Simulation summary

CaMg4Zn(101) surface (No. 51) | r²SCAN | work function φ: 3.22 eV
Sr2Pt4ZnSi3 (P-4m2), (112) surface | r²SCAN | work function φ: 3.52 eV
SrMgPt (Pnma), (100) surface | r²SCAN | work function φ: 2.51 eV
Nd3As2Se(105) surface (No. 71) | r²SCAN | work function φ: 3.02 eV
YPd2In(11-23) surface (No. 194) | r²SCAN | work function φ: 3.62 eV
NaIn2Ga(102) surface (No. 62) | r2SCAN+rVV10 | work function φ: 3.47 eV
Zr2NbC2 (C2/m), (20-1) surface | r²SCAN | work function φ: 3.35 eV
beta-uranium disilicide(10-10) surface | r²SCAN | work function φ: 4.67 eV; vs observed: USi2 (phase not stated): work function 3 eV (thermionic emission)
MgIrIn5(113) surface (No. 123) | r²SCAN | work function φ: 3.80 eV
La3SnN (Pm-3m), (110) surface | r²SCAN | work function φ: 2.26 eV
Mo3B(041) surface (No. 63) | r²SCAN | work function φ: 4.14 eV
alpha-molybdenum disilicide(103) surface | r²SCAN | work function φ: 4.59 eV; vs observed: MoSi2 (I4/mmm): work function 4.73 eV